tetragonal zirconium ruthenium platinum silicide (ZrRuPtSi2) in I-4m2 by GGA-PBE → lowest q = 0 optical phonon frequency ν_opt (minus sign if imaginary) 103.5 cm⁻¹